DFT results

amorphous In-Ga-O with In:Ga = 1:5, O atom (bonded to 1 In and 3 Ga; 3.78 Å from the defect) at interstitial H (charge +1; as a hydroxyl; nearest metals Ga at 2.3 Å, In at 2.4 Å, Ga at 2.5 Å, In at 2.7 Å and Ga at 2.8 Å) by HSE06 on r²SCAN geometries (remark: such values missed their lab check; a learned potential made the glass; the sign means little, as η is near 1) → C_Q(¹⁷O) 2.50 MHz
otherwise H-covered 3C-SiC(001)-2×1, reaction SiH4(g) → SiH3* + H* (dissociative adsorption) at the two atoms of one dimer (bare Si and bare Si), in-plane supercell area 1.52 nm² by HSE06-D3(BJ)//r²SCAN+rVV10 (remark: not checked against measurements) → reactant adsorption energy (negative if bound) -0.70 eV, energy of the product relative to the separated reactants -3.34 eV
gas-phase dissociative electron attachment e⁻ + Hf(NMe2)3(OAc) → Hf(NMe2)3⁻ + OAc by r²SCAN-D4//ωB97X-D3(BJ) (remark: not checked against measurements) → reaction threshold energy from thermochemistry at 0 K 5.40 eV
α-gallium(III) oxide (R-3c, no. 167), N dopant on an O site, orientationally averaged, 1×10²⁰ cm⁻³ defects in the +5 charge state, N displaced on relaxation into an interstitial–vacancy-like pair, without phonon–carrier scattering by r²SCAN + T-matrix and Boltzmann transport (remark: this method missed its lab check on dopants that give free carriers; the defect's scattering is probably a little low) → κL reduction at 300 K 36 %, increase in thermal resistivity at 300 K 35 m K/kW
cadmium telluride (F-43m, no. 216), stretched along [211], otherwise unconstrained by r2SCAN → Cd-Te bond length (most elongated bond of this type) under a tensile strain of 12.5% 2.978 Å, Cd-Te bond length (most elongated bond of this type) under a tensile strain of 15% 3.029 Å, Cd-Te bond length (most elongated bond of this type) under a tensile strain of 17.5% 3.098 Å, Cd-Te bond length (most elongated bond of this type) under a tensile strain of 19% 3.163 Å, Cd-Te bond length (most elongated bond of this type) under a tensile strain of 20% 3.207 Å, Cd-Te bond length (most elongated bond of this type) under a tensile strain of 21.2% 3.276 Å
CH3OH(ads) → CH2OH(ads) + H(ads) on acetylacetonate-covered Ru(0001) (2.5 ligands/nm²), 1.59 nm² cell, acac: acetylacetonate by rev-vdW-DF2 (remark: the barrier may be too high, as the path starts above the reactants' lowest state) → C–H distance in the transition state, breaking bond 1.55 Å, abs(ν_imag) at the TS, rigid slab 950 cm⁻¹, net atomic Bader charges summed over the adsorbate in the transition state -0.06 e, zero-point vibrational energy correction to the forward reaction barrier -0.15 eV
polar o-phase (Pca21) ZrO2 (100) film with 6 layers of metal ions and vacuum on both sides, polarization along c, 1×2 supercell of 51 Å², unpassivated, 2 Sm on Zr sites plus 1 V_O, dopants in the central layers by r²SCAN+rVV10 (remark: not checked against measurements; the doped film is only metastable; includes a rearrangement of a face) → solution energy of samarium for host + bixbyite Sm2O3 → Sm-doped host + monoclinic ZrO2 0.749 eV per Sm, doping-induced change in vacuum-level offset (absolute value) 0.36 eV
single Cl-for-O substitution in an amorphous oxide with cation composition In:Ga:Zn = 2:1:1, at an O site with original Zn–O bonds of 1.99 and 2.02 Å and In–O bonds of 2.15 and 2.17 Å by DD-PBE0 (remark: a learned potential made the glass; not checked against measurements; one site in one model) → Fermi level, counted upwards from the conduction band minimum, at which the ion takes two electrons and parts into a neutral O vacancy and a distant ion (charge +1) -0.15 eV